Simulation summary

At the r²SCAN level, the (10-12) surface of Hf2ZrB6 [P6/mmm] shows a work function of 3.9 eV.
According to r²SCAN, KNaSO4 [P3m1] has a G-modulus of 21 GPa and a Young's modulus (Y) of 53 GPa.
According to r²SCAN, Nb$_3$H$_2$ [C2/m] has a bulk elastic modulus of 185 GPa.
According to r²SCAN, NdIr3Ga2 [P6/mmm] has a bulk elastic modulus of 190 GPa.